We ran PET-MAD-S 1.6 (machine-learned potential) on a sheet of SnScSbTe₄ (R3m, No. 160) (number of layers: 1) (remark: doubtful: it includes the strain energy of another functional's geometry) and found that its formation enthalpy is -0.6 eV/atom.